Calculated properties

YHAt2 [P63/mmc, no. 194] / r2SCAN+rVV10 / average electron effective mass: 0.70 m₀
TlSrRhF6 [Imma] / DFT-r2SCAN / average electron effective mass: 2.30 m₀
Cs2Na(NH2)3 [P42/m, no. 84] / DFT-r2SCAN / average electron effective mass: 0.49 m₀
YZnPO [P4/nmm, no. 129] / DFT-r2SCAN / average electron effective mass: 0.33 m₀
Ba3EuI8 [I4/mmm] / r2SCAN+rVV10 / average electron effective mass: 0.55 m₀
TiO2(B) / DFT-r2SCAN / average electron effective mass: 2.30 m₀ [observed: TiO2 (anatase, I41/amd): electron mass = 1 m_e (single crystal)]
Rb2SnSe2S [P-1] / r2SCAN+rVV10 / average electron effective mass: 0.45 m₀
CaYAgSe3 [P21/m, no. 11] / r2SCAN+rVV10 / average electron effective mass: 0.43 m₀